Simulation summary

Cd5ZnS6 in C2/m was studied in mBJ, where its calculated direct gap E$_{g}$,dir equals 1.906 eV. 3R-gallium(II) selenide was studied in PBE+D3(BJ) (remark: without LO-TO splitting), where its maximum zone-center phonon frequency (no LO-TO splitting) equals 309 cm-1. When GaSe (R3m) is measured, the highest zone-centre phonon is 307.4 cm⁻¹ (γ, single crystal, 298 K, A1 mode, Raman scattering).